r2SCAN predicts that OPb$_2$Se (Pnma) has a mean Bader charge (Pb) of 1.07 e, a mean Bader charge (O) of -1.24 e and a mean Bader charge (Se) of -0.90 e.